DFT results

With transition-state theory on PBEsol with r²SCAN+rVV10's prefactor, we obtain for Ru on W(110)-supported pseudomorphic bilayer Pd (one adatom) (remark: not checked against measurements; the adatom is metastable, as it's lower once it enters or rearranges the surface; the added element's arrangement is assumed) a hopping rate per path in the easiest direction at 25 °C of 0.022 s⁻¹, a hopping rate per path in the easiest direction at 100 °C of 16 s⁻¹, a hopping rate per path in the easiest direction at 250 °C of 28000 s⁻¹ and a hopping rate per path in the easiest direction at 400 °C of 1.8e+06 s⁻¹.

Calculations on Al/Al(111), single adatom with transition-state theory on PBEsol with r²SCAN+rVV10's prefactor (remark: the same calculation in r2SCAN+rVV10 missed its lab check on barriers; only a scale, as the barrier is under 3 kT) yield a hopping rate per path in the easiest direction at 25 °C of 8.1e+11 s⁻¹, a hopping rate per path in the easiest direction at 100 °C of 1.1e+12 s⁻¹, a hopping rate per path in the easiest direction at 250 °C of 1.5e+12 s⁻¹ and a hopping rate per path in the easiest direction at 400 °C of 1.8e+12 s⁻¹.